DFT results

Q: What does r²SCAN+rVV10//rev-vdW-DF2 give for the reaction RhCl(CO)2* + Al* → Rh(CO)2* + AlCl* on Rh(111) (remark: the same calculation in rev-vdW-DF2 missed its lab check; the saddle is only one stage's, and another may be higher; DFT didn't follow the whole path; the slab's lower magnetic state isn't used)?
A: The activation barrier from the separately adsorbed reactants is 0.35 eV.

Task: estimate the optB88-vdW//rev-vdW-DF2 result for the reaction MoCl5* + H* → MoCl4* + HCl* on Si-terminated Mo3Si(110) (remark: this method puts whole depositions too far uphill).
Answer: reaction energy (each species adsorbed separately) 0.38 eV

Task: estimate the r²SCAN+rVV10//rev-vdW-DF2 result for wurtzite AlN [P63mc] (remark: not checked against measurements).
Answer: harmonic free energy of formation at 200 °C (from solid Al and N2 gas at 1 bar) -1.409 eV/atom, harmonic free energy of formation at 300 °C (from solid Al and N2 gas at 1 bar) -1.355 eV/atom and harmonic free energy of formation at 400 °C (from solid Al and N2 gas at 1 bar) -1.302 eV/atom

Q: What does HSE06 on r²SCAN geometries give for Ca interstitial in amorphous SiBCN with an H content of 8% (q = 0, average of the lowest-energy sites of the cells) (remark: not checked against measurements; the glass is a bond-switching model; the guest binds to a flaw of the glass in some cells; the glass settled further in some cells)?
A: The solution energy (against a free Ca atom) is -5.10 eV.

Q: What does transition-state theory on HSE06-D3(BJ)//r²SCAN+rVV10 give for MoCl5 adsorbed on a full inhibitor layer of ethanol (bound by EtOH + OH* → C2H5O* + H2O; 5.6 per nm²), less one molecule per cell, on Cu₂O(100) with bridging OH at an areal density of 5.6/nm², standing in for copper's native oxide (simulation cell cross-section 1.43 nm²) (remark: not checked against measurements; with estimated vibrations)?
A: The Arrhenius activation energy of molecular desorption (400 °C) is 1.74 eV, the log10 of the rate constant of molecular desorption in s⁻¹ (250 °C) is 0.6, the log10 of the rate constant of molecular desorption in s⁻¹ (400 °C) is 4.4 and the log10 of the rate constant of molecular desorption in s⁻¹ (550 °C) is 6.8.

Task: estimate the HSE06 on r²SCAN geometries result for a Ga atom (bonded to 5 O; 3.26 Å from the defect) at an O vacancy (charge 0; the missing O was bonded to 2 In and 1 Ga; nearest metals In at 1.8 Å, In at 2.3 Å, Ga at 3.0 Å, Ga at 3.1 Å and Ga at 3.3 Å) in amorphous InGaO_x (In/Ga = 1/1) (remark: such values missed their lab check; a learned potential made the glass).
Answer: quadrupole coupling C_Q of ⁷¹Ga 19.8 MHz

Task: estimate the r²SCAN+rVV10 result for an inhibitor layer of 1,2,4-triazole (bound by triazole → C2H3N3*) on bare molybdenum(110) (1.54 nm² slab cell, inhibitor loading 0.7 molecules/nm²).
Answer: mean length of the C-Mo bonds to the surface 2.48 Å, mean length of the N-Mo bonds to the surface 2.13 Å, mean Bader charge of a molecule's largest adsorbed fragment -1.94 e and change in the cell's dipole moment from the uninhibited surface (positive if its positive end points outward) 0.30 e Å

Q: What does r²SCAN+rVV10 give for a free-standing (11-20) film of 6 cation layers cut from α (corundum, R-3c) Al2O3 (indexed on a 4.8 × 4.8 × 13.0 Å cell, with 1 NH3 taken up on each face per 36 Å² cell) (remark: not checked against measurements)?
A: The change from the bulk in the spacing between cation layers 1 and 2 (counted from the surface, mean of both faces) is 0.1 %, the change from the bulk in the spacing between cation layers 2 and 3 (counted from the surface, mean of both faces) is 0.3 % and the change from the bulk in the spacing between cation layers 3 and 4 (counted from the surface, mean of both faces) is 0.0 %.

Q: What does r²SCAN give for an O atom (bonded to 1 In and 2 Ga; 3.03 Å from the defect) at an O vacancy (charge 0; the missing O was bonded to 1 In, 2 Ga and 1 Zn; nearest metals Ga at 1.6 Å, In at 1.6 Å, Zn at 1.9 Å, Ga at 3.2 Å and Ga at 3.2 Å) in amorphous In-Ga-Zn-O (In:Ga:Zn = 1:2:1) (remark: not checked against measurements; a learned potential made the glass; includes a lasting rearrangement of the glass; with the core hole its sign may differ)?
A: The initial-state O 1s binding-energy shift (relative to its element's mean in the defect-free film) is -0.27 eV and the initial-state O 1s binding-energy shift (relative to the same atom without the defect) is -0.13 eV.

Task: estimate the LAK ΔSCF on r²SCAN geometries result for an O atom (neighbours Zn at 1.92 Å (which has 4 O), Ga at 1.99 Å (5 O), In at 2.05 Å (4 O), Zn at 2.14 Å (5 O); 1.76 Å from the defect) at an O vacancy (charge +2; the missing O was bonded to 2 In and 2 Zn; nearest metals Zn at 1.6 Å, Zn at 1.9 Å, In at 2.5 Å, In at 2.6 Å and Ga at 3.0 Å) in amorphous phase of InGaZnO₄ (270 K/ps quench) (remark: not checked against measurements; a learned potential made the glass; includes a lasting rearrangement of the glass; without the cell's charged background, about 0.2 eV higher per unit of positive charge).
Answer: core-level O 1s binding-energy shift (relative to its element's mean in the defect-free film) 0.28 eV

Task: estimate the HSE06 result for AlN (wurtzite), Zr content 12.5% of cation sites, compensating cation vacancies 4.17% of cation sites (zero pressure, one Al₄₀Zr₆N₄₈ SQS) (remark: not checked against measurements).
Answer: lattice constant a 3.185 Å and lattice constant c 4.959 Å

Task: estimate the HSE06-D3(BJ)//r²SCAN+rVV10 result for the reaction N-H* + MoO2Cl2 → N-MoO2Cl* + HCl at a full inhibitor layer of CF3C2H4SH (bound by CF3C2H4SH + NH2* → C3H4SF3* + NH3; 3.4 per nm²), less one molecule per cell, on amorphous Si₃N₄ film surface with NH₂ and NH site densities of 4.3 and 4.3 nm⁻², respectively (simulation cell cross-section 1.16 nm²) (remark: not checked against measurements; its edge-sharing tetrahedra may be unusually reactive; one patch of a glass that a learned potential made; the reference layer relaxed to a lower form; the slab has a lower form).
Answer: reaction energy (from the separated reactants to the adsorbed products) -0.19 eV and reaction energy (from the separated reactants to the separated products) 0.27 eV